DFT results

1. an As vacancy near the interface of Al2O3 on In0.5Ga0.5As(110), 3.1 Å into the In0.5Ga0.5As from interface 1, the upper (110) face of In0.5Ga0.5As against Al2O3, at a site bonded to 2 Ga + 2 In: HSE06 (remark: one site in one model) net spin moment (charge state -1) 0.00 μB, shortest distance across the vacancy, Ga-In (charge state -1) 2.80 Å
2. silicon, Au–F complex (Au_Si–F_i), in its lowest form at each charge: HSE06 change in formation energy at a hydrostatic volume change of -1.5% (charge -1, Fermi level at the valence band top) 146 meV, change in formation energy at a hydrostatic volume change of +1.5% (charge -1, Fermi level at the valence band top) -146 meV, change in formation energy at +2% biaxial strain in the (001) plane in the most favourable orientation (charge -1, Fermi level at the valence band top) -438 meV, change in formation energy at -1% strain under uniaxial stress along [110] in the most favourable orientation (charge -1, Fermi level at the valence band top) -94 meV, change in formation energy at +1% strain under uniaxial stress along [110] in the most favourable orientation (charge -1, Fermi level at the valence band top) -173 meV
3. monoclinic hafnia, Be-for-Hf substitution (Be_Hf), charge -1, spin 1/2, about C1 symmetry, nucleus: Hf with 7 O at 2.02 to 2.25 Å, 4.23 Å from the atom with the most spin: r²SCAN on HSE06 geometries (remark: this charge is never the stable one) net spin on the atom (in its Voronoi cell) 0.008 electrons
4. the reaction Al(EtCp)I2* → AlI2* + (EtCp)* on Al/Ir-terminated IrAl(110): rev-vdW-DF2 (remark: further bonds break past the saddle) Al-C distance in the transition state (breaking bond) 3.43 Å, magnitude of the transition state's imaginary frequency (rigid slab) 127 cm-1, net Bader charge on the adsorbate in the transition state -0.17 e
5. Zn2SnO4 (space group P4122), Sr on Zn's site, on the 4c site with 4 O neighbours at a mean 1.99 Å, with the pure elements as reservoirs: rev-vdW-DF2 with HSE06 band edges (remark: not converged with the cell's size; not checked against measurements) formation energy with Fermi level in mid gap -2.11 eV, most stable charge with Fermi level in mid gap 0.00 e
6. Al(C2H5)2Cl adsorbate on NiAl(100), Al-terminated: rev-vdW-DF2 (remark: this method missed its lab check; some starts fell apart, so it may be short-lived) adsorption energy (negative if bound) -2.09 eV, formation energy (against Al(s), CH4(g), HCl(g) and H2(g)) -0.36 eV
7. monoclinic Al7BN8 (space group Cm, monoclinic), Ru-for-Al substitution (Ru_Al), an ordered alloy, on the 4b site with 4 N neighbours at a mean 1.90 Å: r²SCAN with HSE06 band edges zero phonon line (electron capture at charge +1) 2.58 eV, relaxation energy (electron capture at charge +1) 0.81 eV, mean phonon energy (electron capture at charge +1) 79 meV, lower bound on the Huang Rhys factor (electron capture at charge +1) 10.2, classical barrier to nonradiative capture (electron capture at charge +1) 0.97 eV, emission width at 300 K (electron capture at charge +1) 0.62 eV
8. amorphous InZnO_x (In/Zn = 1/2), Zn atom (bonded to 4 O at 1.96 to 2.11 Å), defect-free, quenched sample 5: HSE06 on r²SCAN geometries (remark: such values missed their lab check; a learned potential made the glass; the sign means little, as η is near 1) quadrupole coupling C_Q of ⁶⁷Zn 23.0 MHz
9. amorphous GaZnO_x (Ga/Zn = 1/1), Ga atom (with a share of the trapped electrons; neighbours O at 1.87, 1.90 and 1.93 Å; nearest metal Zn at 2.43 Å; 4.28 Å from the defect) at an O vacancy holding one H (charge -1; as H on metal; the missing O was bonded to 1 Ga and 3 Zn; nearest metals Zn at 1.7 Å, Zn at 1.9 Å, Ga at 2.2 Å, Zn at 2.6 Å and Ga at 3.2 Å): r²SCAN ΔSCF (remark: not checked against measurements; a learned potential made the glass; metals trap two of the electrons; without the cell's charged background, about 0.2 eV higher per unit of positive charge) core-level Ga 2p binding-energy shift (relative to its element's mean in the defect-free film) -0.93 eV
10. Cd-doped GaAlAs2 (P-4m2, 6.25% of Al sites substituted, 6.8×10²⁰ cm⁻³), ordered alloy, periodic array of neutral dopants, at the undoped r2SCAN lattice, no spin-orbit coupling: TASK on r²SCAN geometries (remark: not checked against measurements) Fermi level below the valence band edge (undoped host with as many holes in jellium) 0.192 eV
11. organosilicate glass (SiCOH) with one methyl group to each Si (modelled as Si22C22O33H66), reaction Si-O + CH3OH → Si-OCH3 + H-O of one molecule with one Si-O bond, at one 1.64 Å bond picked for a low transition state, with the attacked Si bonded to 3 O and 1 C, and the leaving O to 2 Si at an angle of 127° to the bond: r²SCAN on r²SCAN+rVV10 geometries (remark: the same calculation in r2SCAN+rVV10 missed its lab check on reaction energies; the glass is a bond-switching model) reaction energy (from the free gas and the empty glass, negative if favourable) 0.06 eV
12. low-quartz SiO2 (0001) surface capped with F at 9.7 atoms per nm², etch step (*O)SiF3 + H(g) → *O• + SiHF3(g) (H• breaking the last Si-O back bond, from the Si side; once the site has reacted with 1 HF), 1.44 nm² cell: rev-vdW-DF2//r²SCAN+rVV10 (remark: not checked against measurements) adsorption energy before reaction (negative if bound) -0.04 eV, reaction energy (from the separated reactants to the separated products) 1.77 eV, reaction energy (from the separated reactants to the adsorbed products, before desorption) 1.38 eV, desorption energy of the gaseous product 0.39 eV
13. amorphous InZnO_x (In/Zn = 1/3), O atom (bonded to 1 In and 3 Zn; 3.16 Å from the defect) at an O vacancy holding two H (charge 0; as two H on metals; the missing O was bonded to 4 Zn; nearest metals Zn at 1.7 Å, Zn at 2.0 Å, Zn at 2.5 Å, Zn at 3.1 Å and Zn at 3.4 Å): LAK on r²SCAN geometries (remark: such values missed their lab check; a learned potential made the glass; includes a lasting rearrangement of the glass) quadrupole coupling C_Q of ¹⁷O -2.96 MHz
14. amorphous InGaO_x (In/Ga = 1/5), O atom (bonded to 1 In and 2 Ga; 3.19 Å from the defect) at an O vacancy (charge 0; the missing O was bonded to 1 In and 2 Ga; nearest metals Ga at 1.6 Å, Ga at 2.1 Å, In at 2.2 Å, Ga at 3.0 Å and Ga at 3.3 Å): LAK on r²SCAN geometries (remark: such values missed their lab check; a learned potential made the glass) quadrupole coupling C_Q of ¹⁷O 3.93 MHz
15. rock salt AlN with Mg on 6.25% of the cation sites and compensating vacancies on 2.08% of the N sites, stress-free, one quasi-random Al45Mg3N47 cell: HSE06 on r²SCAN+rVV10 geometries (remark: this method missed its lab check) theoretical band gap (counting any defect levels) 1.96 eV
16. dissociation of adsorbed MoF into adsorbed Mo and F on Si-terminated Mo3Si(110) precovered with 14.8 Si per nm², 1.35 nm² cell: optB88-vdW//rev-vdW-DF2 (remark: this method puts whole depositions too far uphill; the surface itself rearranges; the layer rearranges into a higher form than its reference, and a lower one may exist; an adsorbed state may be short-lived; the layer has a lower arrangement that the search missed) reaction energy (each species adsorbed separately) -0.19 eV